Calculated properties

Q: What does HSE06 give for monoclinic Fr3HBrF (C2/m, no. 12)?
A: The V/N is 40 Å³ per atom.